Simulation summary

Within r²SCAN with HSE06 band edges, Si on Ga's site in Sr2GaGeN in P21/m is found to have a charge-state transition level (1+/0) referenced to the VBM of 0.47 eV and a charge-state transition level (1+/0) under the CBM of 0.02 eV.
Within r²SCAN with HSE06 band edges, a F-for-Se substitution in CdCu₂S₂Se₂Si in No. 5 (remark: further charges may be stable) is found to have a charge-state transition level (1+/1-) referenced to the VBM of 1.67 eV and a charge-state transition level (1+/1-) under the CBM of 0.20 eV.
A defect pair of a Ga-for-Al substitution and a H interstitial in AlN was studied in HSE06, where its charge-state transition level (1+/1-) referenced to the VBM equals 3.21 eV and its charge-state transition level (1+/1-) under the CBM equals 2.39 eV.
Ba on K's site in K2MgH4 in I4/mmm was studied in r²SCAN with HSE06 band edges, where its charge-state transition level (1+/0) referenced to the VBM equals 4.06 eV and its charge-state transition level (1+/0) under the CBM equals 0.45 eV.
Interstitial O in BaSn2O3 in C2/c was studied in HSE06 (remark: further charges may be stable), where its charge-state transition level (0/2-) referenced to the VBM equals 1.35 eV and its charge-state transition level (0/2-) under the CBM equals 0.38 eV.
A K-for-Ba substitution in Al₄Ba₃O₉ in No. 2 (Wyckoff position 2i (0.3, 0.22, 0.46)) was studied in HSE06 (remark: further charges may be stable), where its charge-state transition level (0/1-) referenced to the VBM equals 0.91 eV and its charge-state transition level (0/1-) under the CBM equals 4.51 eV.
A Co-for-Sc substitution in O₄ScV in No. 63 was studied in r²SCAN with HSE06 band edges (remark: further charges may be stable), where its charge-state transition level (2+/1+) referenced to the VBM equals 0.56 eV, its charge-state transition level (2+/1+) under the CBM equals 4.07 eV, its charge-state transition level (1+/0) referenced to the VBM equals 1.40 eV, its charge-state transition level (1+/0) under the CBM equals 3.23 eV, its charge-state transition level (0/1-) referenced to the VBM equals 2.35 eV and its charge-state transition level (0/1-) under the CBM equals 2.28 eV.
A Li interstitial in B1 LaP was studied in r²SCAN+rVV10 with HSE06 band edges (remark: Its formation energy is below zero at every Fermi level, so either the crystal takes up this defect in bulk, or a competing phase that would limit it isn't listed), where its charge-state transition level (1+/0) referenced to the VBM equals 0.12 eV and its charge-state transition level (1+/0) under the CBM equals 0.00 eV.